Simulation summary

formula & space group & system & functional & remark & work function Φ [eV] & observed \\
\hline
rocksalt hafnium(III) nitride & Fm-3m & (1 1 0) facet, 4.8 Å slab & DFT-LDA & - & 3.98 & HfN (Fm-3m): work function = 3.7 eV \\
CoCuAl & F-43m & (1 1 0) facet, 9.7 Å slab & DFT (r2SCAN) & doubtful & 4.30 & - \\
Mo2Re & Fmmm & (100) surface, 4.7 Å film & DFT (r2SCAN) & - & 4.02 & - \\
Cu$_3$Al$_2$ & - & (001)-oriented film, ~8 Å thick ({210} of the parent cubic lattice), outermost Al replaced by Sn & DFT (PBE) & - & 4.30 & - \\
beta-cobalt metal & - & (0 0 1) facet, 13.9 Å slab & DFT (r2SCAN) & - & 4.39 & Co (fcc, Fm-3m): work function = 5 eV \\
VNiP & F-43m & (1 1 0) facet, 9.5 Å slab & DFT (PBE) & - & 4.12 & - \\
Ni & - & (11-20) film, about 8 Å thick, with Co for the outermost Ni & DFT-LDA & - & 4.32 & - \\
B20 manganese silicide & - & (0 0 1) facet, 4.5 Å slab & WC & - & 4.30 & - \\
Sb6SSe4Te4 & - & Si substituting for Sb (site 3 of 4) in a sheet, 16.7% Si & PBEsol+D3 & doubtful & 4.79 & - \\
ZrTiN$_2$ & P4/mmm & (1 1 0) facet, 4.5 Å slab & DFT (PBE) & - & 2.51 & - \\
MgZnO$_2$ & Cmmm & (0 1 0) facet, 7.8 Å slab & DFT (r2SCAN) & - & 5.17 & - \\
W$_2$GeSi$_3$ & Imma & (0 0 1) facet, 4.0 Å slab & DFT (PBE) & - & 4.59 & - \\
TaNbCTe & Imm2 & (100) surface, 9.6 Å film & DFT (PBE) & - & 4.25 & - \\
RhPtPb$_4$ & Cmme & (1 1 0) facet, 5.1 Å slab & DFT (PBE) & - & 3.93 & - \\
MnNiCl2I2 & Cm & sheet, 1 layer & rev-vdW-DF2 & doubtful & 5.76 & - \\
W$_2$MoSi$_6$ & C2/m & (0 0 1) facet, 17.9 Å slab & WC & - & 3.89 & - \\
TiTaW$_2$ & Cmm2 & (0 1 0) facet, 9.0 Å slab & DFT-LDA & - & 4.96 & - \\
Mo2ReS3Se3 & Cm & sheet, 2 layers & PBE+D3(BJ) & doubtful & 3.94 & - \\
FePTe$_3$ & - & neutral P vacancy in a sheet, 30-atom supercell & DFT (PBE) & - & 4.65 & - \\
AlNb$_2$ & P6$_3$/mmc & (11-20) facet, 7.0 Å slab & DFT (PBEsol) & - & 4.58 & - \\
L10 NiCu & P4/mmm & (110) surface, 10.5 Å film & DFT-LDA & - & 5.25 & - \\
CrFe2 & Fmmm & (001) surface, 11.8 Å film & DFT (PBEsol) & not the ground state & 4.83 & - \\
copper diselenide & Pnnm & (0 1 0) facet, 9.3 Å slab & DFT (PBEsol) & - & 5.19 & - \\
IrCoGeSi & - & (100) film, about 14 Å thick (on the ordered crystal's own axes), with Ti for the outermost Ge & DFT (r2SCAN) & - & 3.92 & - \\